Li2MgSiS4 (Pmn21) was studied in strained cells' levels (r2SCAN, without spin-orbit coupling), where its hole deformation potential Ξh equals 2.9 eV.